{"formula": "ordered GaAs0.8Sb0.2", "sg": "R3m, No. 160", "case": "(11-20) surface plane, 4.1 Å film", "xc": "DFT (PBEsol)", "surface energy [J/m²]": 0.51}